DFT results

Within HSE12+SOC, tetragonal PtZn2 (I4/mmm) (in the PtAu2 lattice) is found to have an electronic DOS in a window of about ±0.2 eV centered on the Fermi energy of 0.281 states/eV per atom.
YAlSi (I41md) was studied in HSE06, where its electronic DOS in a window of about ±0.2 eV centered on the Fermi energy equals 0.092 states/eV per atom.
RbAgSe (P4/nmm) was studied in HSE06, where its theoretical electronic band gap equals 1.38 eV.
Within r2SCAN, rhombohedral InSbO3 (R3m) is found to have a wavenumber of the lowest-lying optical phonon at the Brillouin zone centre (negative if imaginary) of 157.0 cm⁻¹, a ⟨ε∞⟩ of 4.095, a zero-frequency electronic refractive index (directional average) of 2.024 and an optical anisotropy Δn (ne − no) of -0.067.
layered LiMoO2 (R-3m) (external pressure of 6 GPa) was studied in PBEsol, where its electronic DOS in a window of about ±0.2 eV centered on the Fermi energy equals 0.233 states/eV per atom and its mean Fermi speed equals 6.750 10⁵ m/s.
Within PBEsol, RbK4CuO2S (P4/mmm) is found to have an average volume per atom of 26.6 Å³ per atom.
Within PBEsol+SOC, tetragonal NaRbSe (P4/nmm) is found to have a directional harmonic mean hole mass ⟨1/mh*⟩⁻¹ of 1.453 m₀.
trigonal InGaAlN3 (P3m1) (external pressure of 5 GPa) was studied in PET-MAD-S 1.6+D3(BJ) (machine-learned potential), where its average lattice thermal conductivity at 300 K equals 77.05 W m-1 K-1, its basal-plane (⊥ c) lattice thermal conductivity at T = 300 K equals 91.00 W m-1 K-1, its lattice thermal conductivity in the c direction at 300 K equals 49.15 W m-1 K-1 and its mean phonon thermal conductivity κph at 300 K, excluding phonon-isotope scattering equals 79.57 W m-1 K-1.